Simulation summary

| Crystal | Method | Remark | Maximum possible log10 k∞ at 200 °C, k∞ in s⁻¹ | Maximum possible log10 k∞ at 300 °C, k∞ in s⁻¹ | Maximum possible log10 k∞ at 400 °C, k∞ in s⁻¹ |
|---|---|---|---|---|---|
| the gas-phase reaction Pb(NEtMe)2 → Pb(NEtMe) + NEtMe | a collision-limit estimate on ωB97M-V//PBE0-D3(BJ) | not checked against measurements | -0.5 | 3.1 | 5.7 |